Computed values

At the HSE06 on r2SCAN geometries level, an O atom (bonded to 2 In and 1 Zn at 1.91 to 2.19 Å) in amorphous InGaZnO4 of low density (4.75 g/cm³) (defect-free, quenched sample 6) (remark: such values missed their lab check; a learned potential made the glass) shows an electric quadrupole coupling constant C_Q of the O-17 nucleus of 4.42 MHz.

According to r2SCAN+rVV10, one NH3 molecule in hydrogenated a-SiCN containing 21 atom % H (Si$_{46}$N$_{32}$C$_{26}$H$_{28}$ supercell) (at the minimum-energy site of one simulation cell, centre 2.33 Å from the closest atom of the guest-free glass, closest contact N···H = 2.18 Å) (remark: not checked against measurements; the glass is a bond-switching model; for the intact gas, which may also react with the glass) has an incorporation energy relative to the isolated gas species (negative if bound) of -0.73 eV and a zero-point correction to the dissolution energy of 0.05 eV.

According to r2SCAN on HSE06 geometries, the H$_\text{i}$-v$_\text{Ga}$ complex in ZB gallium monoarsenide (charge 0, spin 1, about Cs symmetry, nucleus: H with 1 As at 1.51 Å, part of the defect, 2.95 Å from the atom with the most spin) (remark: the ground state is unsure) has an isotropic hyperfine constant a of the ¹H nucleus of 1.65 MHz, a ¹H anisotropic hyperfine constant b (A∥ = a + 2b) of 0.68 MHz and a Voronoi atomic spin population ρ of 0.034 electrons.

According to LAK + Boltzmann transport with a constant mean free path, tetragonal PbAu$_2$Ca$_2$ in P4/mbm, No. 127 (r2SCAN-relaxed structure) (remark: the same calculation in r2SCAN missed its lab check; the mean Hall coefficient's sign depends on the scattering that is assumed) has a low-field Hall coefficient R$_0$ for H ∥ a at T = 295 K of -1.14 ×10⁻¹⁰ m³/C, a low-field ordinary Hall coeff. (295 K, B ∥ c, n-type negative) of -0.157 ×10⁻¹⁰ m³/C and an orientationally averaged weak-field ordinary Hall coefficient at 295 K of -0.809 ×10⁻¹⁰ m³/C.

At the r2SCAN + a Boltzmann size-effect model level, L12 AgPt$_3$ (monocrystalline with (111) top facet, current flow in the plane of that facet and normal to [10$\bar{1}$], zero surface specularity) (remark: not checked against measurements; its bulk resistivity comes from a calculation that missed its lab check) shows an electrical resistivity as a 5 nm thin film at 295 K of 14.1 μΩ·cm, an electrical resistivity as a 10 nm thin film at 295 K of 11.9 μΩ·cm and an electrical resistivity as a 20 nm thin film at 295 K of 10.6 μΩ·cm.

At the PBEsol on r2SCAN+rVV10 geometries level, a shorted MIM structure with VN(001) plates and a (001)-oriented P4mm PbTiO$_3$ insulator (17 cation planes thick, ending in PbO, rock-salt VN strained to fit the film, abrupt single-domain model) (remark: not checked against measurements; the electrode is strained by up to 5.3%; carriers spilled into the film in r2SCAN+rVV10, so barriers and fields reflect a pinned band edge, not the interface) shows an out-of-plane E-field in the film (negative if depolarizing) of 0.2 MV/cm.

At the rev-vdW-DF2 level, Al(iPr-amd)(C$_2$H$_5$) on the Al/Ni-terminated NiAl(110) surface (iPr-amd: N,N'-diisopropylacetamidinate) shows a smallest bond length between Al of the adsorbate and Ni of the surface of 2.37 Å, a nearest-neighbour distance from adsorbate Al to surface Al of 2.96 Å, a smallest bond length between N of the adsorbate and Al of the surface of 2.17 Å, a maximum Al–C bond distance in the adsorbate of 2.46 Å, a longest carbon-carbon bond length in the adsorbate of 1.53 Å and a maximum Al–N bond distance in the adsorbate of 2.04 Å.

At the ωB97M-V//ωB97X-D3(BJ) level, the unimolecular decomposition of the isolated C$_2$H$_3$ cation to CH$_2$ + CH⁺ (parent molecule: vinyl radical) (remark: not checked against measurements) shows a reaction energy for dissociation at 0 K of 9.26 eV.

According to r2SCAN on HSE06 geometries, C on Si's site next to interstitial Cr in diamond cubic Si in Fd-3m (charge 0, spin 2, about Cs symmetry, nucleus: Si with 4 Si at 2.35 to 2.38 Å, 5.02 Å from the atom with the most spin, mean of 2 alike) (remark: the isotropic part lacks core polarization) has a ²⁹Si isotropic hyperfine coupling constant of -6.69 MHz and a ²⁹Si dipolar hyperfine coupling T (A∥ = a$_{iso}$ + 2T) of -0.45 MHz.

According to r2SCAN ΔSCF on r2SCAN+rVV10 geometries, a surface Hf atom (bonded to 4 O, and to O of the adsorbate; 0.8 Å below the adsorbate-free surface's top heavy atom) beside intact adsorbed acetylacetone (enol) on bare monoclinic HfO2(001) (coverage 0.95 per nm²) (remark: its lab check passed, but had no case like this; the surface is metastable, as it has a lower form; its calibration, in a metal, may not carry over; at best metastable, as a reacted form is lower; a bond of the surface opens; less sure for a transition metal in a compound) has a Hf 4f7/2 binding energy (referenced to the vacuum level of the adsorbate-free surface, calibrated to one measured line) of 21.86 eV.

At the HSE06-D3(BJ)//r2SCAN+rVV10 level, the reaction O-H* + Ru(PhEt)(Et-chd) → O-Ru(PhEt)(Et-chd·H)* (Ru(PhEt)(Et-chd) = (1-ethyl-1,4-cyclohexadiene)(ethylbenzene)ruthenium) on native oxide of tungsten, modeled as amorphous WO$_3$ with 4.1 OH per nm² (1.46 nm² of surface per supercell) (remark: r2SCAN+rVV10 missed its lab check on barriers; a higher saddle may lie on the way; a lower path may exist; an electron probably moves on adsorption; crowded by its periodic images; its electronic state is in doubt; may be too low, as electrons probably enter the slab's coarsely sampled conduction band; one patch of a glass that a learned potential made; the adsorbed molecule is an ion) shows a ΔE‡ (from the adsorbed state) of 1.36 eV.

At the r2SCAN+rVV10 level, an I atom (in I2Si; bonded to Si, and to Ni of the surface; one of 2 alike) of reacted SiI4 (split into I2Si (on Ni and Si) and 2 × I (on Ni and Si)) on bare NiSi(010), in the setting Pnma, whose b is the shortest axis (coverage 0.89 per nm²) (remark: the thin slab distorts; the surface is metastable, as it has a lower form; other products may be lower) shows a bond length d(I-Si) of 2.59 Å, a bond length between adsorbate I and surface Ni of 2.73 Å and a height above the topmost non-hydrogen atom of the adsorbate-free surface of 2.7 Å.